{"formula": "amorphous oxide with a metal composition of In:Ga:Zn = 1:1:2", "case": "Ga atom (bonded to 4 O; 3.51 Å from the defect) at interstitial H (charge -1; as H on metal; nearest metals Ga at 1.7 Å, Zn at 1.8 Å, Zn at 2.3 Å, Ga at 2.4 Å and Ga at 3.5 Å)", "xc": "HSE06 on r2SCAN geometries", "remark": "such values missed their lab check; a learned potential made the glass; usually not the lowest form at this charge", "quadrupole coupling C_Q of ⁷¹Ga [MHz]": -12.5}
{"formula": "amorphous oxide with a metal composition of In:Ga:Zn = 2:3:1", "case": "Ga atom (bonded to 4 O; 3.93 Å from the defect) at an O vacancy with one H 6.0 Å away (charge -1; as H on metal; the missing O was bonded to 1 In and 2 Ga; the metals nearest to the vacant site are In at 2.0 Å, Zn at 2.3 Å, Ga at 2.5 Å, Ga at 3.0 Å and In at 3.1 Å)", "xc": "HSE06 on r2SCAN geometries", "remark": "such values missed their lab check; a learned potential made the glass; it may ionize in a larger cell; metals trap two of the electrons, and in HSE06 such forms are almost never as stable as charge +1", "quadrupole coupling C_Q of ⁷¹Ga [MHz]": 12.9}
{"formula": "amorphous indium gallium oxide with an atomic In:Ga ratio of 1:5", "case": "Ga atom (bonded to 4 O at 1.81 to 1.88 Å) (the lower in coupling of 2 such), undefected host, quenched structure no. 6", "xc": "HSE06 on r2SCAN geometries", "remark": "such values missed their lab check; a learned potential made the glass; the sign means little, as η is near 1", "quadrupole coupling C_Q of ⁷¹Ga [MHz]": -12.6}
{"formula": "InGaZnO₄ quenched into the amorphous state at 3 K ps⁻¹", "case": "Ga atom (bonded to 4 O; 3.71 Å from the defect) at an O vacancy with one H 2.1 Å away (charge -1; as H on metal; the missing O was bonded to 2 In, 1 Ga and 1 Zn; the metals nearest to the vacant site are In at 1.3 Å, In at 2.1 Å, Ga at 2.3 Å, Zn at 2.7 Å and Ga at 3.4 Å)", "xc": "LAK on r2SCAN geometries", "remark": "such values missed their lab check; a learned potential made the glass; metals trap two of the electrons, and in HSE06 such forms are almost never as stable as charge +1", "quadrupole coupling C_Q of ⁷¹Ga [MHz]": 23.3}
{"formula": "amorphous In-Ga oxide (In:Ga = 3:1)", "case": "Ga atom (bonded to 4 O; 3.74 Å from the defect) at interstitial H (charge -1; as a hydroxyl; nearest metals In at 2.5 Å, In at 2.5 Å, In at 2.6 Å, In at 2.8 Å and In at 3.2 Å)", "xc": "HSE06 on r2SCAN geometries", "remark": "such values missed their lab check; a learned potential made the glass; metals trap two of the electrons, and in HSE06 such forms are almost never as stable as charge +1; includes a lasting rearrangement of the glass", "quadrupole coupling C_Q of ⁷¹Ga [MHz]": -17.9}
{"formula": "amorphous oxide with a metal composition of In:Ga:Zn = 1:2:1", "case": "Ga atom (bonded to 5 O; 3.25 Å from the defect) at interstitial H (charge -1; as H on metal; nearest metals Ga at 1.6 Å, Zn at 2.2 Å, Zn at 2.6 Å, Ga at 3.1 Å and Ga at 3.2 Å)", "xc": "LAK on r2SCAN geometries", "remark": "such values missed their lab check; a learned potential made the glass; usually not the lowest form at this charge; includes a lasting rearrangement of the glass", "quadrupole coupling C_Q of ⁷¹Ga [MHz]": 12.7}
{"formula": "amorphous In-Ga-Zn oxide (In:Ga:Zn = 2:1:2)", "case": "Ga atom (bonded to 5 O at 1.87 to 2.01 Å), defect-free, quenched sample 7", "xc": "r2SCAN meta-GGA", "remark": "such values missed their lab check; a learned potential made the glass", "quadrupole coupling C_Q of ⁷¹Ga [MHz]": 12.0, "field-gradient asymmetry η": 0.84}
{"formula": "amorphous oxide with a metal composition of In:Ga:Zn = 2:1:3", "case": "Ga atom (bonded to 4 O; to 5 O without the defect; 3.50 Å from the defect) at an O vacancy (charge +2; the missing O was bonded to 2 In and 1 Zn; nearest metals Zn at 2.4 Å, Zn at 2.6 Å, In at 2.7 Å, In at 3.0 Å and In at 3.1 Å)", "xc": "HSE06 on r2SCAN geometries", "remark": "such values missed their lab check; a learned potential made the glass", "quadrupole coupling C_Q of ⁷¹Ga [MHz]": -14.1}
{"formula": "amorphous In-Ga oxide (In:Ga = 2:1)", "case": "Ga atom (bonded to 4 O; 2.45 Å from the defect) at interstitial H (charge -1; as a hydroxyl; nearest metals Ga at 2.3 Å, Ga at 2.4 Å, In at 2.6 Å, In at 2.8 Å and Ga at 3.0 Å)", "xc": "HSE06 on r2SCAN geometries", "remark": "such values missed their lab check; a learned potential made the glass; it may ionize in a larger cell; metals trap two of the electrons, and in HSE06 such forms are almost never as stable as charge +1; includes a lasting rearrangement of the glass", "quadrupole coupling C_Q of ⁷¹Ga [MHz]": -15.1}
{"formula": "amorphous Ga₂O₃ (a-Ga₂O₃)", "case": "Ga atom (neighbours O at 1.89, 1.92, 1.93 and 2.17 Å; H at 1.59 Å; nearest metal Ga at 2.93 Å; 1.59 Å from the defect) at an O vacancy holding one H (charge -1; as H on metal; the missing O was bonded to 3 Ga; nearest metals Ga at 1.4 Å, Ga at 1.5 Å, Ga at 2.6 Å, Ga at 2.8 Å and Ga at 3.4 Å)", "xc": "HSE06 on r2SCAN geometries", "remark": "such values missed their lab check; a learned potential made the glass; the structure isn't a minimum in HSE06; metals trap two of the electrons", "quadrupole coupling C_Q of ⁷¹Ga [MHz]": 40.1, "field-gradient asymmetry η": 0.80}
{"formula": "amorphous oxide with a metal composition of In:Ga:Zn = 1:3:2", "case": "Ga atom (bonded to 4 O; 3.67 Å from the defect) at an O vacancy holding one H (charge +1; as H on metal; the missing O was bonded to 2 Ga and 2 Zn; nearest metals Zn at 1.7 Å, Ga at 1.9 Å, Ga at 2.3 Å, Zn at 2.4 Å and Ga at 3.4 Å)", "xc": "LAK on r2SCAN geometries", "remark": "such values missed their lab check; a learned potential made the glass", "quadrupole coupling C_Q of ⁷¹Ga [MHz]": -14.7}
{"formula": "amorphous Ga-Zn oxide (Ga:Zn = 2:1)", "case": "Ga atom (bonded to 4 O at 1.82 to 1.88 Å) (the lower in coupling of 2 such), defect-free, quenched sample 8", "xc": "HSE06 on r2SCAN geometries", "remark": "such values missed their lab check; a learned potential made the glass", "quadrupole coupling C_Q of ⁷¹Ga [MHz]": -19.8}
{"formula": "amorphous oxide with a metal composition of In:Ga:Zn = 3:1:2", "case": "Ga atom (bonded to 4 O; to 5 O without the defect; 2.28 Å from the defect) at an O vacancy holding two H (charge 0; as two H on metals; the missing O was bonded to 2 In, 1 Ga and 1 Zn; nearest metals In at 2.0 Å, In at 2.2 Å, Ga at 2.3 Å, Zn at 2.8 Å and Ga at 3.3 Å)", "xc": "HSE06 on r2SCAN geometries", "remark": "such values missed their lab check; a learned potential made the glass; includes a lasting rearrangement of the glass", "quadrupole coupling C_Q of ⁷¹Ga [MHz]": 13.1}
{"formula": "amorphous gallium zinc oxide with an atomic Ga:Zn ratio of 5:1", "case": "Ga atom (bonded to 4 O at 1.81 to 1.89 Å), undefected host, quenched structure no. 4", "xc": "HSE06 on r2SCAN geometries", "remark": "such values missed their lab check; a learned potential made the glass", "quadrupole coupling C_Q of ⁷¹Ga [MHz]": -19.2}
{"formula": "amorphous indium gallium oxide with an atomic In:Ga ratio of 1:2", "case": "Ga atom (bonded to 4 O; 3.34 Å from the defect) at an O vacancy with two H 3.5 and 4.1 Å away (charge 0; as two H on metals; the missing O was bonded to 1 In and 2 Ga; the metals nearest to the vacant site are Ga at 2.0 Å, In at 2.0 Å, Ga at 2.3 Å, In at 3.0 Å and In at 3.5 Å)", "xc": "HSE06 on r2SCAN geometries", "remark": "such values missed their lab check; a learned potential made the glass", "quadrupole coupling C_Q of ⁷¹Ga [MHz]": -13.8}
{"formula": "amorphous gallium zinc oxide with an atomic Ga:Zn ratio of 1:2", "case": "Ga atom (bonded to 4 O; 3.62 Å from the defect) at interstitial H (charge -1; as a hydroxyl; nearest metals Zn at 2.4 Å, Zn at 2.5 Å, Ga at 2.6 Å, Zn at 2.7 Å and Ga at 3.2 Å)", "xc": "LAK on r2SCAN geometries", "remark": "such values missed their lab check; a learned potential made the glass; the structure isn't a minimum in HSE06; metals trap two of the electrons, and in HSE06 such forms are almost never as stable as charge +1; includes a lasting rearrangement of the glass", "quadrupole coupling C_Q of ⁷¹Ga [MHz]": -6.0}
{"formula": "amorphous gallium zinc oxide with an atomic Ga:Zn ratio of 1:5", "case": "Ga atom (bonded to 4 O at 1.82 to 1.88 Å) (the lower in coupling of 2 such), undefected host, quenched structure no. 7", "xc": "r2SCAN meta-GGA", "remark": "such values missed their lab check; a learned potential made the glass", "quadrupole coupling C_Q of ⁷¹Ga [MHz]": 9.4, "field-gradient asymmetry η": 0.49}
{"formula": "amorphous oxide with a metal composition of In:Ga:Zn = 3:2:1", "case": "Ga atom (bonded to 5 O; 3.72 Å from the defect) at interstitial H (charge +1; as a hydroxyl; nearest metals Ga at 2.5 Å, In at 2.6 Å, In at 2.8 Å, In at 3.1 Å and In at 3.3 Å)", "xc": "r2SCAN meta-GGA", "remark": "such values missed their lab check; a learned potential made the glass", "quadrupole coupling C_Q of ⁷¹Ga [MHz]": 18.2, "field-gradient asymmetry η": 0.81}
{"formula": "amorphous In-Ga-Zn oxide (In:Ga:Zn = 1:4:1)", "case": "Ga atom (bonded to 5 O; 3.72 Å from the defect) at an O vacancy holding one H (charge +1; as H on metal; the missing O was bonded to 1 In, 1 Ga and 1 Zn; nearest metals Ga at 1.9 Å, In at 2.2 Å, Zn at 2.2 Å, Ga at 3.4 Å and Ga at 3.6 Å)", "xc": "HSE06 on r2SCAN geometries", "remark": "such values missed their lab check; a learned potential made the glass", "quadrupole coupling C_Q of ⁷¹Ga [MHz]": -8.2}
{"formula": "amorphous indium gallium oxide with an atomic In:Ga ratio of 1:1", "case": "Ga atom (bonded to 5 O; 3.75 Å from the defect) at an O vacancy with one H 3.0 Å away (charge +1; as H on metal; the missing O was bonded to 2 In and 2 Ga; the metals nearest to the vacant site are In at 2.2 Å, Ga at 2.4 Å, Ga at 2.4 Å, In at 2.8 Å and Ga at 3.4 Å)", "xc": "LAK on r2SCAN geometries", "remark": "such values missed their lab check; a learned potential made the glass", "quadrupole coupling C_Q of ⁷¹Ga [MHz]": 12.9}
{"formula": "amorphous oxide with a metal composition of In:Ga:Zn = 1:3:6", "case": "Ga atom (bonded to 4 O at 1.82 to 1.87 Å) (the higher in coupling of 2 such), undefected host, quenched structure no. 8", "xc": "HSE06 on r2SCAN geometries", "remark": "such values missed their lab check; a learned potential made the glass", "quadrupole coupling C_Q of ⁷¹Ga [MHz]": 12.3}
{"formula": "amorphous In-Ga-Zn oxide (In:Ga:Zn = 5:1:6)", "case": "Ga atom (bonded to 4 O; 2.92 Å from the defect) at interstitial H (charge -1; as a hydroxyl; nearest metals Zn at 2.6 Å, In at 2.7 Å, Ga at 2.8 Å, In at 2.9 Å and In at 2.9 Å)", "xc": "HSE06 on r2SCAN geometries", "remark": "such values missed their lab check; a learned potential made the glass; it may ionize in a larger cell; metals trap two of the electrons, and in HSE06 such forms are almost never as stable as charge +1", "quadrupole coupling C_Q of ⁷¹Ga [MHz]": -16.6}
{"formula": "amorphous In-Ga-Zn oxide (In:Ga:Zn = 3:1:1)", "case": "Ga atom (bonded to 4 O; 3.20 Å from the defect) at interstitial H (charge -1; as H on metal; nearest metals In at 1.8 Å, In at 2.3 Å, In at 2.7 Å, In at 3.0 Å and Ga at 3.2 Å)", "xc": "LAK on r2SCAN geometries", "remark": "such values missed their lab check; a learned potential made the glass; usually not the lowest form at this charge", "quadrupole coupling C_Q of ⁷¹Ga [MHz]": -15.5}
{"formula": "amorphous gallium zinc oxide with an atomic Ga:Zn ratio of 1:1", "case": "Ga atom (bonded to 4 O at 1.83 to 1.92 Å) (the lower in coupling of 2 such), undefected host, quenched structure no. 5", "xc": "r2SCAN meta-GGA", "remark": "such values missed their lab check; a learned potential made the glass", "quadrupole coupling C_Q of ⁷¹Ga [MHz]": 12.9, "field-gradient asymmetry η": 0.52}